First-principles data

Crystal & Symmetry & Case & Method & Remark & Top optical phonon [cm-1] \\
\hline
AsCoPd & F-43m & on the lattice of RuPdAs & PET-OMat-S (machine-learned potential) & without LO-TO splitting & 188 \\